Calculated properties

[PET-OMat-S (machine-learned potential)] tetragonal Zn3PdSr (I4mm): shear modulus (Hill average) = 15.34 GPa, Young's modulus (Hill average) = 42.03 GPa, elastic constant C11 = 71.98 GPa, elastic constant C12 = 34.89 GPa, elastic constant C13 = 50.70 GPa, elastic constant C33 = 73.17 GPa
[M05] rhombohedral Zn2Mg2S3Te (R3m), +0.75% (0001) biaxial strain: calculated band gap = 2.2 eV
[PBEsol] LaYMo2N6 (Pm), -1.2% uniaxial strain along [001]: energy relative to the unstrained cell = 0.747 meV/atom, uniaxial stress, positive in tension = -1.255 GPa
[PET-OMat-S (machine-learned potential)] tetragonal NiScMg (I4mm): shear modulus (Hill average) = 29.32 GPa, Young's modulus (Hill average) = 75.75 GPa, elastic constant C11 = 107.1 GPa, elastic constant C12 = 46.32 GPa, elastic constant C13 = 51.21 GPa, elastic constant C33 = 60.06 GPa
[HSE12s] cubic AlLiIrZr (F-43m): bulk modulus = 151 GPa
[PBEsol] tetragonal In2MgS4 (I-42m): electron effective mass = 0.20 m_e
[rVV10] monoclinic Bi2Sb2SeSTe4 (P2/m): formation energy = -0.3 eV/atom
[HSE06] rhombohedral TaK7O6 (R3): calculated smallest direct gap = 3.600 eV
[LDA] tetragonal Zn2TiGe (P4/mmm): formation energy = -0.4 eV/atom
[r2SCAN] monoclinic Zn2CdMgBa2Se6 (C2/m), -0.8% (010) biaxial strain: energy relative to the unstrained cell = 0.700 meV/atom, mean in-plane stress, positive in tension = -0.544 GPa
[PBEsol] monoclinic Cd2Ag4Si2SeS7 (Pm): calculated band gap = 0.8 eV
[r2SCAN] orthorhombic AuCuK2O4 (Amm2), in the Rb2CuAuO4 lattice: lowest optical phonon at the zone centre (negative if imaginary) = 62.69 cm⁻¹
[LDA] IrCd2 (Fm-3m) (remark: without LO-TO splitting): highest zone-center phonon = 160 cm-1
[r2SCAN+SOC] orthorhombic Mo2WTaSi8 (Pmmm): formation energy = -0.4 eV/atom
[SOGGA] rhombohedral Bi2S3 (R-3c), uniaxially strained by +1.6% along [0001]: lowest optical phonon at the zone centre (negative if imaginary) = 42.47 cm⁻¹
[PET-MAD-S 1.6 (machine-learned potential)] MgPbSn2Te4 (P2/m), +4.5% biaxial strain in the (001) plane (remark: without LO-TO splitting): highest zone-center phonon = 153 cm-1
[r2SCAN] tetragonal Al2Ga2InN5 (I-4m2): formation energy = -0.9 eV/atom
[optPBE-vdW] tetragonal SnZr2 (P4/nmm): volume = 23 Å³/atom
[r2SCAN] rhombohedral CuAgF6 (R-3), -1.2% (11-20) biaxial strain: lowest optical phonon at the zone centre (negative if imaginary) = 141.1 cm⁻¹
[PBEsol] monoclinic Rb4HClBr2 (P2/m): formation energy = -1.5 eV/atom
[PBEsol] Li4BaP2 (R-3m): elastic Debye temperature = 417.5 K
[PBEsol] In4NAs3 (Amm2): density of states within about 0.2 eV of the Fermi level = 0.172 states/eV per atom
[r2SCAN] orthorhombic PtK2S2 (Immm), +2% (010) biaxial strain: longest distance from K to its first shell of neighbours = 4.106 Å, strain normal to the (010) plane = -1.385 %
[HSE06] cubic GaZnScHf (F-43m): calculated band gap = 0.0 eV